First-principles data

- gaseous EtCp, name: ethylcyclopentadienyl radical: binary-encounter-Bethe (BEB) theory on G0W0 levels//ωB97X-D3(BJ) (remark: not checked against measurements) electron energy at the ionization cross section maximum 71 eV
- the aqueous cleavage of the Ga-O bond of GaCl2(H2O)-OGa(OH)2(H2O) (a cluster model of Ga2O3) by HF with H3O⁺, 3 further explicit waters, etchant at 1 mol/L, its parts already together, a path on which the metal first binds the new group: r²SCAN-D4/SMD//B3LYP-D4 (remark: this method missed its lab check; rough, as its top isn't a saddle; the metal has fewer neighbors than in many solids, so may react far more easily than its film; the metal may hold too few waters; ωB97M-V's barriers on metals are below measured ones; forms with a further bridge, which can be much lower, were left out) ΔG‡(25 °C, largest rise from reactants or any earlier minimum) 23.2 kJ mol⁻¹, log10(k_Eyring/s⁻¹) per bond at 25 °C with 1 mol/L pre-associated etchant 8.7